{"compound": "orthorhombic SnS2", "space_group": "Ibam", "method": "HSE06", "computed E_gap [eV]": 3.03, "measured": "SnS2 (P-3m1): band gap 2.31 eV"}
{"compound": "triclinic CsTa2WTeSe3S2", "space_group": "P1", "method": "r²SCAN", "shear modulus [GPa]": 19, "elastic modulus (E) [GPa]": 47}
{"compound": "hexagonal ScZrPt6", "space_group": "P6_3/mmc", "method": "r²SCAN", "formation energy per atom [eV per atom]": -1.10}
{"compound": "TiCuSi", "space_group": "Pnma", "system": "(101) surface", "method": "r²SCAN", "E_surf [J/m^2]": 2.14}
{"compound": "rhombohedral Hf3Au2N2", "space_group": "R-3m", "method": "r²SCAN", "formation energy per atom [eV per atom]": -1.22}
{"compound": "monoclinic NbV3O10", "space_group": "P2_1", "system": "(100) facet", "method": "r²SCAN", "E_surf [J/m^2]": 0.55}
{"compound": "monoclinic HgPdO2", "space_group": "P2_1/c", "method": "G0W0 with the Bethe-Salpeter equation (from r2SCAN)", "remark": "estimated for the indirect exciton, with the direct one at 1.97 eV", "computed E_g^opt (G0W0+BSE) [eV]": 1.67}
{"compound": "orthorhombic GaOF", "space_group": "Pmmn", "system": "(100) facet, atoms: as cut", "method": "band alignment in G0W0 (on r2SCAN's bands)", "G₀W₀ ionisation potential (IP) [eV]": 7.71, "electron affinity from one-shot GW [eV]": 1.53}